Calculated properties

Within r2SCAN on HSE06 geometries, the complex formed by the H interstitial and the H interstitial (H<sub>i</sub>–H<sub>i</sub>) in monoclinic ZrO<sub>2</sub> (charge -1, spin 1/2, about C1 symmetry, nucleus: Zr with 7 O at 2.06 to 2.28 Å, 3.32 Å from the atom with the most spin) (remark: hardly checked against measurements for such a metal; this charge is never the stable one; the orbital term is left out, and may be large; the isotropic part lacks core polarization; in a test radical the isotropic part was over 25% off the all-electron value) is found to have a ⁹¹Zr dipolar hyperfine term T (A∥ = a<sub>iso</sub> + 2T) of -1.19 MHz.